Computed values

Task: estimate the PBEsol result for a Mg monomer at a close-packed step on W(110).
Answer: step-foot site energy referenced to the terrace -0.593 eV

Q: What does RPBE give for a single Ag adatom at a type-A step edge (square microfacet) of Pd(111) (remark: the slab's magnetism may be an artefact)?
A: The step-foot site energy referenced to the terrace is -0.471 eV.

Task: estimate the PBEsol result for a single Al adatom at a B-type step on Al(111) with Ta in every other edge site (remark: the added element's arrangement is assumed).
Answer: step-foot site energy referenced to the terrace -1.240 eV

Q: What does PBEsol give for a Pd monomer at a close-packed step on Nb(110)?
A: The step-foot site energy referenced to the terrace is -0.517 eV.

Task: estimate the r²SCAN+rVV10 result for a Ru monomer at a close-packed step on Au(100) (remark: the adatom is metastable, as it's lower once it enters or rearranges the surface).
Answer: step-foot site energy referenced to the terrace -0.261 eV

Task: estimate the RPBE result for an isolated In atom adsorbed at the B-type ledge of Pt(111) (triangular microfacet geometry).
Answer: step-foot site energy referenced to the terrace -0.369 eV

Task: estimate the RPBE result for an Ag monomer at a close-packed step on Ni(100).
Answer: step-foot site energy referenced to the terrace -0.246 eV